| crystal | symmetry | method | formation energy [eV atom⁻¹] | measured |
|---|---|---|---|---|
| rhombohedral Au$_2$Ir$_2$Te$_5$ | R3m, No. 160 | r²SCAN+rVV10 | -0.08 | - |
| rhombohedral CoMoF$_6$ | R$\bar{3}$, No. 148 | r²SCAN+U+rVV10 | -2.58 | - |
| Be2C | P63mc | r²SCANh | -0.15 | Be2C (Fm-3m): formation enthalpy -117.2 kJ/mol, or -0.4049 eV/atom (298 K) |
| trigonal CoTi$_2$Te$_5$ | P$\bar{3}$m1, No. 164 | r²SCAN+rVV10 | -0.61 | - |
| orthorhombic FeGeF$_7$ | Pnna, No. 52 | r²SCAN+U+rVV10 | -2.58 | - |
| monoclinic BaMoS$_3$ | C2/m, No. 12 | r²SCAN | -1.49 | - |
| tetragonal Al$_5$As$_4$P | I$\bar{4}$, No. 82 | r²SCAN+rVV10 | -0.63 | - |
| monoclinic Cu$_6$Al$_2$CrTiO$_{10}$ | Cm, No. 8 | r²SCAN+U | -1.93 | - |
| hexagonal Ta$_2$Ir$_5$Si | P$\bar{6}$2m, No. 189 | r²SCAN | -0.72 | - |
| orthorhombic Fe$_2$Ga$_3$Al$_5$ | Fmm2, No. 42 | r²SCAN | -0.06 | - |
| monoclinic RuNF$_2$ | C2/c, No. 15 | r²SCAN+rVV10 | -1.21 | - |
| monoclinic In$_2$AlO$_4$ | C2/m, No. 12 | r²SCAN | -2.19 | - |
| orthorhombic Zr$_2$SiN$_4$ | Cmce, No. 64 | r²SCAN | -1.63 | - |
| tetragonal ScTaGe | I4/mmm, No. 139 | r²SCAN | -0.64 | - |
| monoclinic NbRuIn$_2$Sn$_3$ | Cm, No. 8 | r²SCAN | -0.10 | - |
| triclinic BiInWSe$_5$ | P$\bar{1}$, No. 2 | r²SCAN+rVV10 | -0.52 | - |
| orthorhombic Ti$_7$Ge | Ama2, No. 40 | r²SCAN | -0.21 | - |
| monoclinic MnTc$_3$O$_8$ | P2, No. 3 | r²SCAN | -1.75 | - |
| monoclinic La$_2$ZnNiS$_6$ | P2$_1$/c, No. 14 | r²SCAN+rVV10 | -1.52 | - |
| orthorhombic NaAgSiF$_6$ | Pna2$_1$, No. 33 | r²SCAN | -2.90 | - |
| tetragonal Ti$_4$Mn$_4$H | I4/mmm, No. 139 | r²SCAN | -0.16 | - |
| monoclinic In$_9$B | P2$_1$/m, No. 11 | r²SCAN | 0.04 | - |
| orthorhombic MgSi$_5$ | Cmcm, No. 63 | r²SCAN | 0.02 | - |
| rhombohedral ScAl(BO$_3$)$_2$ | R$\bar{3}$, No. 148 | r²SCAN | -3.12 | - |